Formula & Symmetry & Case & Theory & ⟨d$_{NN}$⟩ [Å] & Mean distance between the nickel site and the 12 closest atoms [Å] \\
\hline
Mo$_2$PtNi & Pmm2, no. 25 & keeping the Mo$_2$PtAg lattice & r2SCAN meta-GGA & 2.726 & 2.795 \\